DFT results

Task: estimate the PBE+U result for Cd2BiVO6 in No. 36.
Answer: net magnetic moment μ 0.00 Bohr magnetons per atom

Q: What does GGA-PBEsol give for Zr4VC5 in R-3m (+0.75% biaxial strain in the (0001) plane)?
A: The N(E) within ~0.2 eV of E_F is 0.319 states/eV per atom, the E_strain is 2.076 meV/atom and the average in-plane stress (tensile positive) is 3.731 GPa.